Calculated properties

YRhGe [Pnma], compare: elements by LDA => volume in the local-density approximation 17.77 Å³/atom, LDA formation energy -1.047 eV/atom
B20 RuGe by r²SCAN => average volume per atom 14.3 Å³/atom